First-principles data

[r2SCAN] Cu2LaSrAs2 (P-3m1, No. 164), point defect Sc_Sr, 1 in 4: substitution energy = 1.14 eV
[HSE06] rhombohedral molybdenum diboride, point defect Pb_Mo, 1 in 8: substitution energy = 7.57 eV
[PBEsol] Al2AgCo (I-4m2, No. 119), point defect Ni_Co, 1 in 9: substitution energy = -0.42 eV
[PBEsol] In3AlAs2Sb2 (C2), Si substituting for Al, 1 in 5 (remark: doubtful): substitution energy = 0.96 eV